Calculated properties

DFT (r2SCAN) gives Zn2SnSiN4 (#31) (remark: signs depend on the cell's orientation) an ionic contribution to the clamped EO tensor element r13 of -0.63 pm/V, an ionic contribution to the clamped EO tensor element r23 of -0.58 pm/V, an ionic contribution to the clamped EO tensor element r42 of -0.24 pm/V, an ionic contribution to the clamped EO tensor element r51 of -0.17 pm/V and an ionic contribution to the clamped EO tensor element r33 of 0.60 pm/V.
PBEsol + SOC gives NiAs-type RhBi (P63/mmc) a resistivity temperature coefficient α at 300 K of 0.34 % per K, an electrical resistivity at 77 K of 6.8 μΩ-cm, a 8 nm wire resistivity at 300 K along the best of three axes of 39 μΩ-cm, a 300 K current-weighted mean free path of conduction electrons of 3.5 nm, a Drude scattering time τ at 300 K of 4.8 fs and an electronic heat conductivity λ_e at 300 K by the Wiedemann–Franz–Lorenz law of 23 W/m-K.